freestanding (111)-oriented monoclinic ZrO2 (P21/c) thin film with a thickness of 6 cation layers, before adsorption by r²SCAN+rVV10 (remark: not checked against measurements) -> ⟨d_bond⟩ in cation layer 1 from the surface (both faces averaged) 2.115 angstrom, ⟨d_bond⟩ in cation layer 2 from the surface (both faces averaged) 2.139 angstrom, ⟨d_bond⟩ in cation layer 3 from the surface (both faces averaged) 2.141 angstrom
substrate-free HfO2 film 6 cation layers thick, cut parallel to the (001) plane of the antipolar Pbca crystal, planes indexed using lattice constants 10.0, 5.2, 5.0 Å, surface oxygen replaced by NH, 2 on each face of the 52 Å² cell by r²SCAN+rVV10 (remark: not checked against measurements) -> ⟨d_bond⟩ in cation layer 1 from the surface (both faces averaged) 2.097 angstrom, ⟨d_bond⟩ in cation layer 2 from the surface (both faces averaged) 2.136 angstrom, ⟨d_bond⟩ in cation layer 3 from the surface (both faces averaged) 2.132 angstrom
freestanding (011)-oriented monoclinic Hf0.5Zr0.5O2 (P21/c) thin film with a thickness of 12 cation layers, Hf/Zr/Hf/Zr plane sequence, bare faces by r²SCAN+rVV10 (remark: not checked against measurements) -> ⟨d_bond⟩ in cation layer 1 from the surface (both faces averaged) 2.069 angstrom, ⟨d_bond⟩ in cation layer 2 from the surface (both faces averaged) 2.128 angstrom, ⟨d_bond⟩ in cation layer 3 from the surface (both faces averaged) 2.132 angstrom, ⟨d_bond⟩ in cation layer 4 from the surface (both faces averaged) 2.136 angstrom, ⟨d_bond⟩ in cation layer 5 from the surface (both faces averaged) 2.134 angstrom, ⟨d_bond⟩ in cation layer 6 from the surface (both faces averaged) 2.134 angstrom